DFT results

- NiAs-type PtSn (P6₃/mmc, #194), (213̄0) surface: r²SCAN work function 4.64 eV